Calculated properties

Hf4BN3 in Pm-3m | DFT (PBEsol) | theoretical band gap: 0.0 eV
wurtzstannite CZTSe | HSE06 hybrid DFT | theoretical band gap: 0.7 eV [measured: Cu2ZnSnSe4 (kesterite): band gap = 1.0 eV (direct)]
Y₄AgAl₃ in Pmm2 | LAK | theoretical band gap: 0.0 eV
VWO₄ in Pmn2₁ | HSE06 hybrid DFT | theoretical band gap: 0.0 eV
NbWB2 in Amm2 | PBEsol+DMFT | theoretical band gap: 0.0 eV
WAlS₄ in Cmmm | HSE06 hybrid DFT | theoretical band gap: 0.0 eV
CaF2-type iron disilicide, +3% shear, axes [110] and [001] | HSE06 hybrid DFT | theoretical band gap: 0.0 eV [measured: unstrained FeSi2 (β, Cmce): band gap = 0.85 eV (direct)]
C₁₆H₂₂Br₆F₂P₂Sn in P1̄ | DD-PBE0 | theoretical band gap: 3.7 eV
lithium orthoniobate in I4̄2m, lattice parameters set to Li₃VO₄ values | DD-r2SCANH | theoretical band gap: 8.6 eV
Cd₃S₂Te in Cm, P1 ordered phase | HSE06 hybrid DFT | theoretical band gap: 1.4 eV
C₁₈Br₆ in Fdd2, pressurized to 1.5 GPa | vdW-DF2 | theoretical band gap: 1.5 eV
magnesium orthotitanate in P3̄m1 | DFT (PBEsol) | theoretical band gap: 4.4 eV